Calculated properties

[ωB97M-V//ωB97X-D3(BJ)] WFCl₃⁺ formation from gaseous WFCl₄⁺ by neutral loss of Cl (remark: not checked against measurements): dissociation energy at 0 K = 2.44 eV